- Al1 Ga2 N4 Y1 (I-4): PET-OMat-S+D3(BJ) (machine-learned potential) compression modulus 158 GPa
- Hf1 N8 Si5 (I-4): GGA-PBEsol calculated minimum direct energy gap 3.314 eV
- Ga1 O6 Sc3 (Cm): GGA-PBE E_form -3.03 eV atom⁻¹
- Cd1 I4 Pb1 (P3m1), +3.6% equibiaxial strain in (0001): r²SCAN+rVV10 lowest Γ-point phonon frequency excluding acoustic modes (imaginary reported as negative) 16.40 1/cm
- Hf1 S8 Zr3 (Pmmm): r²SCAN electronic density of states near the Fermi level (within about 0.4 eV) 0.118 states/eV per atom
- C8 Hf5 Nb3 (P4/mmm), -1.5% equibiaxial strain in (100): GGA-PBEsol electronic density of states near the Fermi level (within about 0.4 eV) 0.246 states/eV per atom, average in-plane normal stress (+ tensile, − compressive) -9.533 GPa
- Al1 Co1 Ni1 (P3m1), at the lattice parameters of FeCoNi: revTPSS electronic density of states near the Fermi level (within about 0.2 eV) 1.037 states/eV per atom, ⟨v_F⟩ 2.717 10⁵ m/s, spin polarization near the Fermi level -58.06 %, largest single-site spin moment (m_max) 1.256 Bohr magnetons
- Co1 Mn3 Te4 (C2/m): MACE-MPA-0 (machine-learned potential) average volume per atom 21.6 Å^3/atom